DFT results

short-circuited TiN(111)/wz-Al₀.₆₇Sc₀.₃₃N(0001)/TiN(111) heterostructure with each electrode terminated by its Ti plane, 8 cation planes thick, ordered alloy with zigzag chains of the rarer cation, rock-salt TiN strained to fit the film, abrupt single-domain model, polarized from bottom to top, with one added N atom in the layer of cation plane 6 from the bottom, one per 55 Å², neutral cell by LDA on r2SCAN+rVV10 geometries (remark: not checked against measurements; the electrode is strained by up to 5.6%) => defect formation energy of the additional N, from N₂ at 0 K, without corrections 1.80 eV